Calculated properties

PET-OMAD-S (machine-learned potential) gives CsSbF6 (R-3, No. 148) a lowest zone-center optical phonon frequency (negative if imaginary) of 38.98 cm-1.
GGA-PBE gives Sn3N4 (I-43d, No. 220) a lowest zone-center optical phonon frequency (negative if imaginary) of 68.37 cm-1.
LDA gives 1T-SnSe2 (-2.25% [1-100] uniaxial strain) a lowest zone-center optical phonon frequency (negative if imaginary) of 126.9 cm-1.
GGA-PBE gives SnZnSeTe (P3m1, No. 156) a lowest zone-center optical phonon frequency (negative if imaginary) of 19.76 cm-1.
GGA-PBEsol predicts that HfZr (P-6m2, No. 187) has a lowest zone-center optical phonon frequency (negative if imaginary) of 79.73 cm-1.
PET-MAD-S 1.6+D3(BJ) (machine-learned potential) gives gamma-GaSe (+2% isotropic strain within the (0001) plane) a lowest zone-center optical phonon frequency (negative if imaginary) of 56.92 cm-1.
GGA-PBE gives MoAl3 (I4/mmm) a lowest zone-center optical phonon frequency (negative if imaginary) of 191.4 cm-1.
PET-OMat-S (machine-learned potential) predicts that Zn2AsBr (R3m, No. 160) (shear strain of +1.5% between the [0001] and [1-100] directions) (remark: doubtful: it relaxed to a cell whose proportions differ from the given one's by over 8%) has a lowest zone-center optical phonon frequency (negative if imaginary) of 38.18 cm-1.
GGA-PBEsol predicts that PdIn3 (Immm, No. 71) has a lowest zone-center optical phonon frequency (negative if imaginary) of 48.30 cm-1.
LDA gives Cd2HgS3 (P3m1, No. 156) (+2% isotropic strain within the (0001) plane) a lowest zone-center optical phonon frequency (negative if imaginary) of 26.73 cm-1.
PET-OMat-S (machine-learned potential) gives MnCoPdNi (Pmmm, No. 47) a lowest zone-center optical phonon frequency (negative if imaginary) of 143.4 cm-1.
r2SCAN+rVV10 predicts that BN (P-6m2, No. 187) (+2% biaxial strain in (0001), no Poisson relaxation) has a lowest zone-center optical phonon frequency (negative if imaginary) of 57.93 cm-1.
r²SCAN gives Al4PAs3 (Cm, No. 8) (lattice fixed to that of Ga4PAs3) a lowest zone-center optical phonon frequency (negative if imaginary) of 80.32 cm-1.
PET-MAD-S 1.6 (machine-learned potential) gives TiW (Cmmm) (-3% uniaxial strain along [010]) a lowest zone-center optical phonon frequency (negative if imaginary) of 140.2 cm-1.
GGA-PBEsol predicts that BaTe2 (I4/mcm, No. 140) (+2% biaxial strain in (001), no Poisson relaxation) has a lowest zone-center optical phonon frequency (negative if imaginary) of -27.93 cm-1.
PET-OMat-S+D3(BJ) (machine-learned potential) predicts that Cd2SeTe (R3m, No. 160) (+2.4% biaxial strain in (0001), no Poisson relaxation) has a lowest zone-center optical phonon frequency (negative if imaginary) of 30.66 cm-1.
GGA-PBEsol gives HfZrTi2Se8 (P422, No. 89) a lowest zone-center optical phonon frequency (negative if imaginary) of -61.02 cm-1.
GGA-PBEsol predicts that TiSn3S8 (R-3m, No. 166) has a lowest zone-center optical phonon frequency (negative if imaginary) of -54.57 cm-1.
PET-OMat-S (machine-learned potential) gives Ni8In2Se (P4/mmm, No. 123) a lowest zone-center optical phonon frequency (negative if imaginary) of 80.79 cm-1.
SevenNet-l3i5 (machine-learned potential) gives ScLaO3 (R32, No. 155) a lowest zone-center optical phonon frequency (negative if imaginary) of 100.6 cm-1.
GGA-PBEsol gives HfO2 (P42/nmc, No. 137) (+2% isotropic strain within the (110) plane) (remark: doubtful) a lowest zone-center optical phonon frequency (negative if imaginary) of 33.55 cm-1.
PET-OMat-S (machine-learned potential) predicts that CoPd2Ni (P3m1, No. 156) has a lowest zone-center optical phonon frequency (negative if imaginary) of 66.65 cm-1.
MACE-MPA-0 (machine-learned potential) predicts that CdZnO2 (P4/mmm, No. 123) has a lowest zone-center optical phonon frequency (negative if imaginary) of -99.30 cm-1.
MACE-MPA-0 (machine-learned potential) gives LiPbSi (P63/mmc, No. 194) (lattice fixed to that of LiPbGe) a lowest zone-center optical phonon frequency (negative if imaginary) of 34.83 cm-1.
In experiments on unstrained KNbO3 (Amm2), the electronic permittivity is 4.69 and the refractive index is 2.21 (single crystal). r2SCAN+D3(BJ) gives KNbO3 (P4mm) (+2.4% uniaxial strain along [100]) a lowest zone-center optical phonon frequency (negative if imaginary) of -261.5 cm-1, a mean clamped-ion dielectric constant of 5.275 and a static refractive index n(0) averaged over directions of 2.297.
MACE-MPA-0+D3(BJ) (machine-learned potential) predicts that YLuO3 (P21/m, No. 11) has a lowest zone-center optical phonon frequency (negative if imaginary) of 88.89 cm-1.
PBE+SOC gives RbSrBr2I (P4/mmm, No. 123) a lowest zone-center optical phonon frequency (negative if imaginary) of -37.20 cm-1.
GGA-PBEsol predicts that Ca4BiAs (I4mm, No. 107) (under 2 GPa) has a lowest zone-center optical phonon frequency (negative if imaginary) of 73.20 cm-1.
MACE-MPA-0 (machine-learned potential) gives In2GaAs2Sb (P-3m1, No. 164) (-2.4% biaxial strain in (0001), no Poisson relaxation) a lowest zone-center optical phonon frequency (negative if imaginary) of 61.73 cm-1.
GGA-PBE predicts that KScRu2O6 (P4/mmm, No. 123) has a lowest zone-center optical phonon frequency (negative if imaginary) of -219.7 cm-1.
RPBE predicts that YGaO3 (P3m1, No. 156) (remark: doubtful: it relaxed to a cell whose proportions differ from the given one's by over 8%) has a lowest zone-center optical phonon frequency (negative if imaginary) of 75.17 cm-1.
optB88-vdW gives B1 ScN (+1.5% [001] uniaxial strain, lateral dimensions fixed) a lowest zone-center optical phonon frequency (negative if imaginary) of 233.7 cm-1.